DFT results

| crystal | space group | system | method | unit-cell parameter a [Å] | c [Å] | ρ [g/cm3] | mean nearest-neighbour distance [Å] |
|---|---|---|---|---|---|---|---|
| CrZn3 | I4/mmm | spins ferromagnetic | PBEsol | 3.812 | 14.80 | 7.663 | 2.614 |